First-principles data

crystal, case, method, remark, result
bare monoclinic-phase ZrO2 (-111) substrate, "surface O atom (bonded to 2 Zr, and to Si of the adsorbate; 0.2 Å above the adsorbate-free surface's top heavy atom) beside reacted SiMe3(NHSiMe3) (split into C3H9Si (on O) and C3H10NSi (on Zr)), coverage 0.75 per nm²", HSE06 ΔSCF on r2SCAN+rVV10 geometries, "its lab check passed, but had no case like this; other products may be lower", "O 1s binding energy (referenced to the vacuum level of the adsorbate-free surface, calibrated to one measured line) 535.83 eV; binding energy offset of the oxygen 1s photoemission peak from the substrate's own peak 0.66 eV"
a-Si3N4 with 4.3 NH2/nm² and 4.3 NH/nm², "O atom (in C5HF6O2, which has no bond to the surface; bonded to C; accepting an H bond from N; one of 2 alike) of reacted hexafluoroacetylacetone (enol) (split into C5HF6O2 (with no bond to the surface) and H (on N)), coverage 0.86 per nm²", HSE06 ΔSCF on r2SCAN+rVV10 geometries, "its lab check passed, but had no case like this; one small patch, and a learned potential made the glass; the surface is metastable, as it has a lower form; other products may be lower", "O 1s binding energy (referenced to the vacuum level of the adsorbate-free surface, calibrated to one measured line) 535.15 eV"
CH3-terminated α-cristobalite SiO2(101) (4.9 Si-CH3/nm²), "surface O atom (bonded to 2 Si, and to Al of the adsorbate; 1.5 Å below the adsorbate-free surface's top heavy atom) beside intact adsorbed AlMe2Cl, coverage 0.61 per nm²", r2SCAN ΔSCF on r2SCAN+rVV10 geometries, "its lab check passed, but had no case like this", "O 1s binding energy (referenced to the vacuum level of the adsorbate-free surface, calibrated to one measured line) 537.86 eV; binding energy offset of the oxygen 1s photoemission peak from the substrate's own peak 1.03 eV; O 1s initial-state shift vs. the substrate line 1.30 eV; final-state (screening) contribution to the O 1s binding energy shift from the substrate line -0.27 eV"
bare amorphous InGaZnO4, "surface O atom (bonded to Ga, Zn and In, and to In of the adsorbate; 1.8 Å below the adsorbate-free surface's top heavy atom) beside intact adsorbed InCl3, coverage 0.86 per nm²", PBEsol ΔSCF on r2SCAN+rVV10 geometries, "its lab check passed, but had no case like this; one small patch, and a learned potential made the glass", "O 1s binding energy (referenced to the vacuum level of the adsorbate-free surface, calibrated to one measured line) 536.55 eV; binding energy offset of the oxygen 1s photoemission peak from the substrate's own peak 0.46 eV"